Computed values

Within PBE+D3, a neutral O interstitial in CsKAg4Cl4IBr [Pm] (24-atom cell, from the pure elements) (remark: doubtful: it includes the strain energy of another functional's geometry) is found to have a ΔE<sub>f</sub> of 0.84 eV. A neutral H vacancy (VH) in tetragonal Li<sub>2</sub>PtH<sub>4</sub> [I4/mmm, tetragonal] (28-atom cell, from the pure elements) was studied in GGA-PBE (remark: doubtful: it includes the strain energy of another functional's geometry), where its ΔE<sub>f</sub> equals 1.38 eV. Within GGA-PBEsol, neutral interstitial Si (Si<sub>i</sub>) in triclinic ordered Sn<sub>0.25</sub>Si<sub>1.25</sub>Ge<sub>0.5</sub>C [P1, triclinic] (24-atom cell, from the pure elements) is found to have a ΔE<sub>f</sub> of 3.16 eV. A neutral Zn vacancy (VZn) in trirutile zinc antimonate (36-atom cell, from the pure elements) was studied in MACE-MPA-0 (machine-learned potential), where its ΔE<sub>f</sub> equals 5.90 eV. A neutral Mo-on-W antisite (MoW) in trigonal ordered W<sub>0.5</sub>Mo<sub>0.5</sub>S<sub>2</sub> [P-3m1, trigonal] (48-atom cell, from the pure elements) was studied in DFT-LDA (remark: doubtful: it includes the strain energy of another functional's geometry), where its ΔE<sub>f</sub> equals -0.23 eV. Within PET-OMat-S (machine-learned potential), a neutral Ge vacancy (VGe) (site 4 of 4) in rhombohedral ordered Sn<sub>0.125</sub>Si<sub>0.375</sub>Ge<sub>0.5</sub> [R3m, rhombohedral] (32-atom cell, from the pure elements) is found to have a ΔE<sub>f</sub> of 0.94 eV. A neutral Se vacancy (site 3 of 3) in Mg6S2Se3Te [P3m1] (48-atom cell, from the pure elements) was studied in AM05 (remark: doubtful: it includes the strain energy of another functional's geometry), where its ΔE<sub>f</sub> equals 3.94 eV. Within LAK, a neutral Sn vacancy (VSn) (site 3 of 3) in rhombohedral ordered Sn<sub>0.25</sub>Si<sub>0.75</sub> [R3, rhombohedral] (24-atom cell, Si-rich) (remark: doubtful: it includes the strain energy of another functional's geometry) is found to have a ΔE<sub>f</sub> of 3.73 eV.